Simulation summary

r2SCAN+rVV10 gives the potassium manganese selenide K₆MnSe₄ (P6₃mc) a √⟨u²⟩ per Cartesian component for K at 0 K of 0.066 Å, a √⟨u²⟩ per Cartesian component for Mn at 0 K of 0.050 Å and a √⟨u²⟩ per Cartesian component for Se at 0 K of 0.050 Å.
DFT (r2SCAN) gives Cu2Sb-type MnFeAs a √⟨u²⟩ per Cartesian component for Mn at 0 K of 0.047 Å, a √⟨u²⟩ per Cartesian component for Fe at 0 K of 0.043 Å and a √⟨u²⟩ per Cartesian component for As at 0 K of 0.039 Å.
DFT (r2SCAN) gives TmAsS (Pnma) a √⟨u²⟩ per Cartesian component for Tm at 0 K of 0.032 Å, a √⟨u²⟩ per Cartesian component for As at 0 K of 0.040 Å and a √⟨u²⟩ per Cartesian component for S at 0 K of 0.047 Å.
DFT (r2SCAN) predicts that the palladium sulfide Pd₁₆S₇ (I4̄3m) has a √⟨u²⟩ per Cartesian component for Pd at 0 K of 0.039 Å and a √⟨u²⟩ per Cartesian component for S at 0 K of 0.049 Å.
DFT (r2SCAN) gives CaCu5-type SrCu₅ (P6/mmm) a √⟨u²⟩ per Cartesian component for Sr at 0 K of 0.043 Å and a √⟨u²⟩ per Cartesian component for Cu at 0 K of 0.046 Å.
r2SCAN+rVV10 predicts that the rubidium dysprosium sulfide RbDyS₂ (R3̄m) has a √⟨u²⟩ per Cartesian component for Rb at 0 K of 0.050 Å, a √⟨u²⟩ per Cartesian component for Dy at 0 K of 0.034 Å and a √⟨u²⟩ per Cartesian component for S at 0 K of 0.051 Å.
DFT (r2SCAN) predicts that the Y-Pt-In compound YPt₂In (P6₃/mmc) has a √⟨u²⟩ per Cartesian component for Y at 0 K of 0.039 Å, a √⟨u²⟩ per Cartesian component for Pt at 0 K of 0.033 Å and a √⟨u²⟩ per Cartesian component for In at 0 K of 0.037 Å.
DFT (r2SCAN) gives the calcium lanthanum ruthenium oxide Ca₂LaRuO₆ (Pc) a √⟨u²⟩ per Cartesian component for Ca at 0 K of 0.048 Å, a √⟨u²⟩ per Cartesian component for La at 0 K of 0.035 Å, a √⟨u²⟩ per Cartesian component for Ru at 0 K of 0.030 Å and a √⟨u²⟩ per Cartesian component for O at 0 K of 0.059 Å.
DFT (r2SCAN) predicts that Sr₃Cu₂Fe₂O₅S₂ (I4/mmm) has a √⟨u²⟩ per Cartesian component for Sr at 0 K of 0.042 Å, a √⟨u²⟩ per Cartesian component for Cu at 0 K of 0.057 Å, a √⟨u²⟩ per Cartesian component for Fe at 0 K of 0.038 Å, a √⟨u²⟩ per Cartesian component for O at 0 K of 0.061 Å and a √⟨u²⟩ per Cartesian component for S at 0 K of 0.052 Å.
r2SCAN+U+rVV10 predicts that KFeH4P4O14 (P-1) has a √⟨u²⟩ per Cartesian component for K at 0 K of 0.064 Å, a √⟨u²⟩ per Cartesian component for Fe at 0 K of 0.041 Å, a √⟨u²⟩ per Cartesian component for H at 0 K of 0.126 Å, a √⟨u²⟩ per Cartesian component for P at 0 K of 0.043 Å and a √⟨u²⟩ per Cartesian component for O at 0 K of 0.062 Å.
DFT (r2SCAN) gives the Co-Ni compound Co₃Ni (P6₃/mmc) a √⟨u²⟩ per Cartesian component for Co at 0 K of 0.038 Å and a √⟨u²⟩ per Cartesian component for Ni at 0 K of 0.038 Å.
DFT (r2SCAN) gives the lanthanum manganese nitride La₂MnN₃ (Immm) a √⟨u²⟩ per Cartesian component for La at 0 K of 0.032 Å, a √⟨u²⟩ per Cartesian component for Mn at 0 K of 0.039 Å and a √⟨u²⟩ per Cartesian component for N at 0 K of 0.060 Å.
DFT (r2SCAN) predicts that the titanium carbide Ti₈C₅ (R3̄m) has a √⟨u²⟩ per Cartesian component for Ti at 0 K of 0.037 Å and a √⟨u²⟩ per Cartesian component for C at 0 K of 0.052 Å.
DFT (r2SCAN) predicts that cubic cadmium(II) fluoride has a √⟨u²⟩ per Cartesian component for Cd at 0 K of 0.037 Å and a √⟨u²⟩ per Cartesian component for F at 0 K of 0.062 Å.
DFT (r2SCAN) predicts that AgAlGe₂O₆ (C2/c) has a √⟨u²⟩ per Cartesian component for Ag at 0 K of 0.052 Å, a √⟨u²⟩ per Cartesian component for Al at 0 K of 0.046 Å, a √⟨u²⟩ per Cartesian component for Ge at 0 K of 0.037 Å and a √⟨u²⟩ per Cartesian component for O at 0 K of 0.062 Å.
r2SCAN+rVV10 predicts that Ag₂ZnSiTe₄ (I4̄) has a √⟨u²⟩ per Cartesian component for Ag at 0 K of 0.053 Å, a √⟨u²⟩ per Cartesian component for Zn at 0 K of 0.052 Å, a √⟨u²⟩ per Cartesian component for Si at 0 K of 0.051 Å and a √⟨u²⟩ per Cartesian component for Te at 0 K of 0.042 Å.